## LiO6RuSr3 [R-3c]
r2SCAN meta-GGA results
mean on-site interatomic force constant (IFC) for Li: 32 N/m
mean on-site interatomic force constant (IFC) for Sr: 129 N/m
mean on-site interatomic force constant (IFC) for Ru: 572 N/m
mean on-site interatomic force constant (IFC) for O: 160 N/m

## AsMgPSi [Cc]
r2SCAN meta-GGA results
mean on-site interatomic force constant (IFC) for Mg: 96 N/m
mean on-site interatomic force constant (IFC) for Si: 225 N/m
mean on-site interatomic force constant (IFC) for As: 168 N/m
mean on-site interatomic force constant (IFC) for P: 185 N/m

## double perovskite Lu2MnNiO6
r2SCAN+U results
mean on-site interatomic force constant (IFC) for Lu: 230 N/m
mean on-site interatomic force constant (IFC) for Ni: 224 N/m
mean on-site interatomic force constant (IFC) for Mn: 473 N/m
mean on-site interatomic force constant (IFC) for O: 205 N/m

## CaO6PdTe [P-31c]
r2SCAN meta-GGA results
mean on-site interatomic force constant (IFC) for Ca: 107 N/m
mean on-site interatomic force constant (IFC) for Pd: 647 N/m
mean on-site interatomic force constant (IFC) for Te: 699 N/m
mean on-site interatomic force constant (IFC) for O: 240 N/m

## CdO2Zn [P3m1]
r2SCAN meta-GGA results
mean on-site interatomic force constant (IFC) for Cd: 171 N/m
mean on-site interatomic force constant (IFC) for Zn: 144 N/m
mean on-site interatomic force constant (IFC) for O: 174 N/m

## CrMnO8Sb2 [Cmmm]
r2SCAN+U results
mean on-site interatomic force constant (IFC) for Mn: 312 N/m
mean on-site interatomic force constant (IFC) for Cr: 328 N/m
mean on-site interatomic force constant (IFC) for Sb: 573 N/m
mean on-site interatomic force constant (IFC) for O: 247 N/m

## manganese(II) fluorosulfate [P-3]
r2SCAN+U+rVV10 results
mean on-site interatomic force constant (IFC) for Mn: 146 N/m
mean on-site interatomic force constant (IFC) for S: 1315 N/m
mean on-site interatomic force constant (IFC) for O: 408 N/m
mean on-site interatomic force constant (IFC) for F: 224 N/m

## calcium amide [P21/c]
r2SCAN meta-GGA results
mean on-site interatomic force constant (IFC) for Ca: 124 N/m
mean on-site interatomic force constant (IFC) for N: 514 N/m
mean on-site interatomic force constant (IFC) for H: 249 N/m